Computed values

| formula | space group | functional | remark | bulk modulus K [GPa] |
|---|---|---|---|---|
| HfCoNiSi2 | I-4m2 | GAM | - | 213 |
| NbRu2 | Immm | PET-OMat-S (machine-learned potential) | - | 231 |
| Cu2NiCo | P4/mmm | MACE-MPA-0 (machine-learned potential) | - | 158 |
| MoRu2Ag | P4/mmm | MACE-MPA-0 (machine-learned potential) | - | 166 |
| Sc4GaC2Sb | P-6m2 | MACE-MPA-0 (machine-learned potential) | - | 84 |
| In4Al2AsBi5 | P3m1 | PET-MAD-S 1.6 (machine-learned potential) | - | 41 |
| Cu7Co | Fm-3m | MACE-MPA-0 (machine-learned potential) | not the ground state | 134 |
| TaV2Mo5 | I4/mmm | GGA-PBEsol | - | 251 |